Formula; Space group; System; Functional; Remark; Result
Mo(110) (clean surface); -; "reaction PhCOOH → C7H5O2* + H* (by C-H scission; PhCOOH = benzoic acid), cell footprint 1.12 nm²"; r2SCAN+rVV10; -; "C–H separation at the saddle point for the bond that breaks 1.70 Å; lower limit of the transition-state imaginary frequency 1104 cm-1"
Si-terminated bare CoSi2(111) surface (outermost trilayer Si-Co-Si); -; "surface Co atom (bonded to 7 Si, and to W of the adsorbate; 0.6 Å below the adsorbate-free surface's top heavy atom) beside reacted W(CO)6 (split into C5O5W (on Co and Si) and CO (on Co)), θ = 0.91 nm⁻²"; RPBE ΔSCF on r2SCAN+rVV10 geometries; "its lab check passed, but had no case like this; its calibration, in a metal, may not carry over; other products may be lower"; Co 2p3/2 core-electron binding energy (CEBE) from E_F on a scale anchored to one measured line 778.43 eV
gaseous Ru(NH2)2⁻; -; quartet, anion of: diamidoruthenium; ωB97X-D3(BJ); a structure keeps a stray imaginary mode; "zero-point energy 1.246 eV; maximum harmonic wavenumber ν̃_max 3656 cm-1"
Al-substituted perovskite SrTiO3 (1 Al_Ti + 1 H_i per 4 f.u.); -; most favorable arrangement found, P1 symmetry, no external stress; DFT-PBEsol; not checked against measurements; "lowest zone-center optical phonon frequency of the 21-atom cell without LO-TO splitting 37 cm-1; frequency of the hardest optical Γ mode in the 21-atom cell with no LO-TO correction 3048 cm-1"
amorphous InGaZnO4 with a low mass density of 5.24 g cm⁻³; -; "In atom (bonded to 5 O; 3.70 Å from the defect) at interstitial H (charge +1; as a hydroxyl; nearest metals Zn at 2.6 Å, Zn at 2.6 Å, In at 2.8 Å, In at 2.9 Å and Ga at 3.2 Å)"; HSE06 on r2SCAN geometries; "such values missed their lab check, which had only other elements; a learned potential made the glass"; quadrupole coupling constant C_Q of ¹¹⁵In 317 MHz
cleavage of the CuF–H bond in gas-phase CuHF; -; -; B2GP-PLYP-D3(BJ)//ωB97X-D3(BJ); not checked against measurements; bond cleavage energy at 0 K 1.30 eV
bare Cu(111) slab; -; "surface Cu atom (bonded to 9 Cu, and to O of the adsorbate; 0.1 Å above the adsorbate-free surface's top heavy atom) beside reacted SOCl2 (split into OS (on Cu) and 2 × Cl (on Cu)), θ = 1.14 nm⁻²"; r2SCAN on r2SCAN+rVV10 geometries; other products may be lower; "ground-state Bader charge of Cu 0.24 e; Bader charge of Cu with the core hole (hole charge included) 0.73 e"
Cl-passivated Si(111); -; reaction SiH3(g) + Cl* → SiH3Cl(g) (abstraction by a radical) at a surface Si atom, calculated in a cell of 1.15 square nanometers; rev-vdW-DF2//r2SCAN+rVV10; "r2SCAN+rVV10 missed its lab check on barriers; a barrierless path may exist"; "activation energy from the adsorbed state 0.02 eV; transition state energy E_TS referenced to the non-interacting reactants -0.14 eV; E_a,rev (from adsorbed products) 0.68 eV; largest energy rise from any state to any later state along the reaction coordinate, including product desorption 0.33 eV"
a regular In-O bond near the interface of amorphous SiO2 on amorphous InGaZnO4 (model 2); -; 0.4 Å into the amorphous SiO2 from interface 1, total charge 0, reaction: In-O + H2O → In-OH + H-O; r2SCAN+rVV10; "one path at one site in one model; the bonds that change differ from those named; an end point may not be fully relaxed; not checked against measurements"; relative energy of the transition state (zero: separated neutral site and H2O gas molecule) 1.47 eV
a 3-atom Rh cluster on bare RuAl(110); -; unreacted with the surface; r2SCAN+rVV10; "this method missed its lab check; the slab's magnetism may be an artefact; the heaped form may be barely stable, or a saddle"; energy of the heaped or upright form less the flat-lying form 2.37 eV
Zr5Sb3As; P63/mcm, No. 193; relaxed using the r2SCAN functional; r2SCAN + spin-orbit coupling; -; ⟨v_F⟩ 3.66 ×10⁵ m/s
amorphous In-Ga-Zn oxide (In:Ga:Zn = 3:1:1); -; "O atom (bonded to 3 In and 1 Zn; 3.22 Å from the defect) at an O vacancy (charge 0; the missing O was bonded to 3 In; nearest metals In at 1.7 Å, In at 1.8 Å, In at 2.2 Å, In at 3.2 Å and Ga at 3.6 Å)"; LAK on r2SCAN geometries; "such values missed their lab check; a learned potential made the glass"; ¹⁷O C_Q 2.11 MHz
a-Al2O3 on a-InGaZn4O7; -; "interstitial H (charge +1; 1.1 Å into the amorphous Al2O3 from the interface; nearest its centre are H at 0.0 Å, O at 1.0 Å and O at 1.9 Å) in a stack"; PBEsol on HSE06 geometries; "atoms' shifts narrowly missed their lab check; one small model of the interface"; "initial-state contribution to the defect-induced O 1s binding-energy shift of an atom 3.1 Å from the defect's center 0.26 eV; defect-induced initial-state O 1s binding-energy shift for one atom 3.2 Å from the defect center (lower-valued of 2 site types at that distance) 0.32 eV; defect-induced initial-state O 1s binding-energy shift for one atom 3.2 Å from the defect center (higher-valued of 2 site types at that distance) 0.47 eV; initial-state contribution to the defect-induced O 1s binding-energy shift of an atom 3.3 Å from the defect's center 0.39 eV"
gas-phase reaction GaH3(C2H4) → GaH3 + C2H4; -; -; a collision-limit estimate on ωB97M(2)//PBE0-D3(BJ); "not checked against measurements; a ligand is only loosely held"; "maximum possible log10 k∞ at 200 °C, k∞ in s⁻¹ 12.2; maximum possible log10 k∞ at 300 °C, k∞ in s⁻¹ 12.8"
gas-phase reaction WF6 + SiH(OSiH3)3 → W(Si(OSiH3)3)F5 + HF; -; "second reactant: a molecular model of a hydride; surface modeled: silica"; transition-state theory with Eckart tunneling on PBE0-D3(BJ)//ωB97X-D3(BJ); not checked against measurements; "log₁₀ of the rate coefficient in cm³ molecule⁻¹ s⁻¹ at 100 °C in the high-pressure limit -42.8; log₁₀ of the rate coefficient in cm³ molecule⁻¹ s⁻¹ at 200 °C in the high-pressure limit -36.9; log₁₀ of the rate coefficient in cm³ molecule⁻¹ s⁻¹ at 300 °C in the high-pressure limit -33.0; log₁₀ of the rate coefficient in cm³ molecule⁻¹ s⁻¹ at 400 °C in the high-pressure limit -30.2"
solid Hf2(NMe2)8; -; molecular crystal, space group C2/c, 2 formula units per primitive cell; r2SCAN+rVV10//rev-vdW-DF2; "the same calculation in rev-vdW-DF2 missed its lab check on differences between like compounds; melting and decomposition are ignored; a very soft mode may overstate the entropy and pressure"; "log10(p_vap/Pa) at -50 °C -5.7; log10(p_vap/Pa) at 0 °C -0.9; log10(p_vap/Pa) at 25 °C 0.9; log10(p_vap/Pa) at 50 °C 2.4; T_sub at a vapor pressure of 1 Torr 319 K"
W/GaSe monolayer with one upper-face Se monovacancy (one W atom, no substrate); -; -; rev-vdW-DF2 on r2SCAN+rVV10 geometries; the same calculation in r2SCAN+rVV10 missed its lab check; "maximum binding energy over all sites, relative to the free atom (positive = bound) 6.63 eV; saddle-point energy for permeation relative to the free atom -1.60 eV; ΔE at the most stable site, relative to an adatom on the defect-free sheet -5.43 eV; E_TS for penetration vs. adatom on the pristine sheet -0.40 eV"
amorphous In-Ga-Zn oxide (In:Ga:Zn = 1:1:4); -; "O atom (bonded to 1 In, 1 Ga and 1 Zn; 3.40 Å from the defect) at an O vacancy (charge +2; the missing O was bonded to 2 Ga and 1 Zn; nearest metals Zn at 2.6 Å, Ga at 3.0 Å, Zn at 3.1 Å, Ga at 3.1 Å and In at 3.1 Å)"; HSE06 on r2SCAN geometries; "such values missed their lab check; a learned potential made the glass; includes a lasting rearrangement of the glass"; ¹⁷O C_Q 5.25 MHz
hydrogen interstitial defect in amorphous In-Ga-Zn oxide of metal composition In:Ga:Zn = 1:1:2; -; site-averaged, E_F at the CBM, relative to ½H2; HISS; "a learned potential made the glass; not checked against measurements"; "E^f (q = +1) -0.40 eV; formation energy in charge state -1 (hydride configurations only for charge -1) 0.63 eV"
reaction TaI5(g) + 7/3 [AlI3]2(g) + 7 H2(g) → Al3Ta(s) + 5/3 AlI3(g) + 14 HI(g); -; -; CCSD(T) with measured sublimation enthalpies and rev-vdW-DF2's formation energy of the solid; -; ΔH_rxn(298 K) 12.76 eV
aqueous [Ta(H2PO2)(OH)4(H2O)]; -; "octahedral, singlet, ligand bound by 1 O; ligand, in any protonation state: hypophosphite"; B3LYP-D4/C-PCM with no outer waters; -; highest ν_harm 3834 cm-1
reaction Ru(EtCp)2* → Ru(cyclo[C(CHCH3)CHCHCHCH])(EtCp)* + H* on Ru(0001) precovered with 1.3 (EtCp) per nm²; -; 1.59 nm² of surface per periodic cell; optB88-vdW//rev-vdW-DF2; the same calculation in rev-vdW-DF2 missed its lab check on clean surfaces' barriers; "activation energy (E_a) relative to the adsorbed reactant state 0.68 eV; transition-state energy relative to that on the clean surface, both referenced to the gas phase 0.35 eV"
gas-phase dissociative attachment (e + PO(OH)2 → OH⁻ + PO(OH)); -; -; CCSD(T)//ωB97X-D3(BJ); not checked against measurements; reaction threshold energy from thermochemistry at 0 K 0.55 eV
La,Ge-codoped polar orthorhombic (Pca2_1) Hf0.5Zr0.5O2 with La on 6.25% and Ge on 3.12% of the cation sites and compensating vacancies on 1.56% of the O sites; -; fully relaxed Zr15Hf14La2GeO63 supercell, one special quasi-random structure; DFT-PBEsol; not checked against measurements; "cell parameter a 5.274 Å; b lattice parameter 5.080 Å; c lattice parameter 5.107 Å"
TiO2 (rutile phase, 8-f.u. supercell, 1 Ti replaced with Hf); -; (001) film, +2% epitaxial strain, C2 phase, parent rutile axes a ≤ b; r2SCAN+rVV10; "this method missed its lab check; functionals disagree on how polar it is; the cell is polar, so this may be a frozen ferroelectric's response; r2SCAN+rVV10 missed a lab check of how strain shifts anatase's soft mode; undoped rutile TiO2 comes out much too soft"; "ω_soft (E ∥ a) 32 cm-1; ω_soft (E ∥ b) 32 cm-1; soft phonon frequency for polarization along c 89 cm-1; soft-mode fraction of the ionic dielectric constant along a 0.51; b-axis soft-mode contribution normalized to the b-axis ionic dielectric constant 0.51; soft-mode fraction of the ionic dielectric tensor component ε_ion,cc 0.41"
gas-phase ion-pair formation e⁻ + SnMe3(Me-amd) → SnMe2(Me-amd)⁺ + CH3⁻ + e⁻; -; Me-amd: N,N'-dimethylacetamidinato; r2SCAN-D4//ωB97X-D3(BJ); not checked against measurements; reaction threshold energy from thermochemistry at 0 K 7.60 eV
elementary step RuCl(CO)2* → Ru(CO)2* + Cl* on the Ru/Si-terminated (110) surface of RuSi in the CsCl structure type; -; -; optB88-vdW//rev-vdW-DF2; "the same calculation in rev-vdW-DF2 missed its lab check; the saddle is mainly another motion than the bond's breaking"; activation energy (E_a) relative to the adsorbed reactant state 0.33 eV
regular O atom (as a self-trapping site) near the interface of amorphous HfO2 on amorphous In3GaZn2O8; -; 6.2 Å from interface 2 in a-HfO2, coordinated by 2 Hf; DFT-HSE06; "one site in one model; this method missed its lab check"; effective electron correlation energy, U_eff, of the defect in charge state +1 -0.46 eV
H diffusing outward at the Al(111) surface; -; 2.0 H atoms/nm², from the lowest-energy site at a depth of 2.15–4.3 Å to the lowest-energy site within 2.15 Å below the surface; BEEF-vdW on rescaled rev-vdW-DF2 geometries; -; energy barrier for the entire pathway, neglecting zero-point vibrational energy 0.33 eV
isolated neutral Ca–Sc atom pair; -; lowest electronic state found, head-on collision, vs. center-of-mass energy; scalar-relativistic PBE0; not checked against measurements; "r_min(E = 1000 eV) 0.4804 Å; r_min(E = 3000 eV) 0.3165 Å"
amorphous SiO2 with 4.1 OH/nm²; -; "reaction O-H* + MoOCl4 → O-MoOCl3* + HCl at a full inhibitor layer of acetic acid (bound by AcOH + OH* → C2H3O2* + H2O; 3.4 per nm²), less one molecule per cell,, in-plane cell area 1.45 nm², pressure of the gas 10 Pa"; transition-state theory on HSE06-D3(BJ)//r2SCAN+rVV10; "not checked against measurements; one patch of a glass that a learned potential made; the slab has a lower form; with estimated vibrations"; "k_B T² d ln k/dT for the reaction from the adsorbed state at 400 °C 1.14 eV; log10[k(400 °C)/s⁻¹] for the adsorbed precursor state reacting 4.7; decadic logarithm of the reverse reaction rate constant, k in s⁻¹, at 400 °C 6.3; log10 of the reactive sticking probability at 400 °C -5.5"
bare WC(0001), ending in W; -; full inhibitor layer of aniline (bound by aniline → C6H6N* + ½ H2), 0.88 nm² cell, 3.4 molecules per nm²; optB88-vdW//r2SCAN+rVV10; "r2SCAN+rVV10 missed its lab check on layers' densities and losses; another form of the layer is likelier"; "reaction energy per molecule, averaged over the layer -1.27 eV; reaction energy for re-adsorption of the most weakly bound molecule -1.09 eV"